At the r2SCAN+rVV10 level, one triplet O2 molecule in ZrSiO₄ glass (at one cell's lowest site, centred 2.75 Å from the nearest atom of the undisturbed glass, closest contact O to O 2.85 Å, at rest) (remark: a learned potential made the glass; the search can miss sites where the gas takes an electron or reacts) shows a highest harmonic vibrational wavenumber of the guest in the rigid glass of 1620 cm⁻¹, a 2nd highest guest harmonic frequency in the frozen-host approximation of 160 cm⁻¹, a rigid-host harmonic frequency ω of guest mode 3 (in descending order of frequency) of 140 cm⁻¹, a 4th highest harmonic vibrational wavenumber of the guest in the rigid glass of 90 cm⁻¹, a 5th highest harmonic vibrational wavenumber of the guest in the rigid glass of 80 cm⁻¹ and a 6th highest harmonic vibrational wavenumber of the guest in the rigid glass of 70 cm⁻¹.
At the r2SCAN+rVV10 level, one triplet O2 molecule in amorphous Si₄₀O₇₀ cell representing SiOₓ at x = 1.75 (at one cell's lowest site, centred 2.97 Å from the nearest atom of the undisturbed glass, closest contact O to O 3.02 Å, at rest) (remark: the glass is a bond-switching model; the search can miss sites where the gas takes an electron or reacts) shows a highest harmonic vibrational wavenumber of the guest in the rigid glass of 1630 cm⁻¹, a 2nd highest guest harmonic frequency in the frozen-host approximation of 110 cm⁻¹, a rigid-host harmonic frequency ω of guest mode 3 (in descending order of frequency) of 90 cm⁻¹, a 4th highest harmonic vibrational wavenumber of the guest in the rigid glass of 80 cm⁻¹, a 5th highest harmonic vibrational wavenumber of the guest in the rigid glass of 70 cm⁻¹ and a 6th highest harmonic vibrational wavenumber of the guest in the rigid glass of 30 cm⁻¹.
According to r2SCAN+rVV10, one HCl molecule in TiSi₂O₆ glass (at one cell's lowest site, centred 2.75 Å from the nearest atom of the undisturbed glass, closest contact H to O 1.65 Å, at rest) (remark: a learned potential made the glass; bonds of the glass change; for the intact gas, which may also react with the glass) has a highest harmonic vibrational wavenumber of the guest in the rigid glass of 2240 cm⁻¹, a 2nd highest guest harmonic frequency in the frozen-host approximation of 670 cm⁻¹, a rigid-host harmonic frequency ω of guest mode 3 (in descending order of frequency) of 650 cm⁻¹, a 4th highest harmonic vibrational wavenumber of the guest in the rigid glass of 150 cm⁻¹, a 5th highest harmonic vibrational wavenumber of the guest in the rigid glass of 110 cm⁻¹ and a 6th highest harmonic vibrational wavenumber of the guest in the rigid glass of 80 cm⁻¹.
At the r2SCAN+rVV10 level, one Ar atom in Sc₂O₃ glass (at one cell's bottleneck, centred 2.05 Å from the nearest atom of the undisturbed glass, closest contact Ar to O 2.46 Å, at the transition state) (remark: a learned potential made the glass; bonds of the glass change; the gas only turns or shifts at the saddle; a lower path may be missing) shows a highest harmonic vibrational wavenumber of the guest in the rigid glass of 310 cm⁻¹ and a 2nd highest guest harmonic frequency in the frozen-host approximation of 240 cm⁻¹.